First-principles data

compound	space group	theory	result
NbBeSi	No. 62	r2SCAN	L* value 77; redness (a*) 1; b* coordinate in CIELAB colour space 3; chroma in the CIE L*a*b* colour space 3
Ru2GaAl	No. 225	r2SCAN	unscreened Drude plasma energy 7.27 eV; energy of the lowest-lying plasmon 2.08 eV; photon-energy span of the clear window above the plasmon 0.00 eV; plasmonic figure of merit −ε′/ε″ at 633 nm 0.72; opaque-surface solar absorptance α_sol 32 %; daylight transmittance of a 10 nm film 60 %
RbC6HO4Cl2·2H2O	No. 14	r²SCAN+rVV10	shear modulus 9.9 GPa; elastic modulus (E) 25.8 GPa; Poisson coefficient 0.31; density 2.33 g/cc; bulk modulus 19.3 GPa; universal anisotropy index A^U 3.6
RbK3Cd2Pb2	No. 6	r2SCAN	first-neighbor distance r(Cd–Pb) 2.85 Å; first-neighbor distance r(K–Pb) 3.75 Å; first-neighbor distance r(Rb–Pb) 3.82 Å